First-principles data

r2SCAN+rVV10 gives the band of the Si-O stretch of O bonded to Ru and Si (one mode per cell) at the reacting site before the step O-Ru(C5H5)(CO)2* + H2O → O-Ru(OH)(CO)2* + CpH (earlier: RuCpEt(CO)2 binds at O-H and loses Et as C2H6) on (101) surface of α-cristobalite SiO2 with 4.9 Q³ silanols/nm² (1.6 nm² cell) a d_avg of the bonds involved in the stretching mode of 1.601 Å and a Cartesian force constant of the bonded pair projected onto the bond axis of 29.4 eV/Å².
r2SCAN+rVV10 gives the band of the Si-H stretch of SiH bonded to three Si (one mode per cell) beside the reacting site before the step SiH2Cl2(g) → SiH2Cl* + Cl* (at two neighbouring top atoms (bare Si and bare Si)) on otherwise hydrogen-covered silicon (111) face (1.2 nm² cell) a d_avg of the bonds involved in the stretching mode of 1.495 Å and a Cartesian force constant of the bonded pair projected onto the bond axis of 15.9 eV/Å².